compound, space group, case, functional, interaction energy of the pair (negative for attraction) [eV]
SnPt11Al4, "P4/mmm, #123", middle one of the dopant pairs, SevenNet-l3i5 (machine-learned potential), 0.477